amorphous InGaZnO4 (cooled at 270 K/ps), O atom (bonded to 1 In, 1 Ga and 1 Zn at 1.78 to 2.16 Å), defect-free, quenched sample 2
functional: LAK on r²SCAN geometries
remark: such values missed their lab check; a learned potential made the glass
quadrupole coupling C_Q of ¹⁷O: 4.20 MHz